DFT results

When a neutral Ta atom interacting with a neutral Hg atom in vacuum (lowest electronic state found, relative to the separated-atom limit) is calculated with scalar-relativistic LDA (remark: not checked against measurements; lacks spin-orbit coupling, which matters here), the interatomic potential at 1.2 Å is 126.7 eV, the interatomic potential at 1.3 Å is 81.87 eV, the interatomic potential at 1.4 Å is 53.40 eV, the interatomic potential at 1.5 Å is 34.98 eV, the interatomic potential at 1.6 Å is 22.89 eV and the interatomic potential at 1.8 Å is 9.500 eV. When the gas-phase dissociative ionization e⁻ + ScCl2(OSiMe3) → ScCl2 + OSiMe3⁺ (rearranged) + 2 e⁻ is calculated with B2GP-PLYP-D3(BJ)//ωB97X-D3(BJ) (remark: not checked against measurements), the minimum energy thermochemically required for the reaction at 0 K is 12.01 eV.